InP/In0.75Al0.25As0.3125P0.6875 heterojunction, coherently strained to (001)-oriented InP by HSE06+SOC → electron barrier from the first layer into the second 0.184 eV, hole barrier from the first layer into the second -0.063 eV, theoretical first layer's gap 1.384 eV, theoretical second layer's gap 1.506 eV